## tetragonal ordered Sn0.1Ge0.3Si0.6 in I-4m2, tetragonal, -1% uniaxial strain parallel to [110]
GFN1-xTB (tight binding) results
volume per atom: 23.4 A^3/atom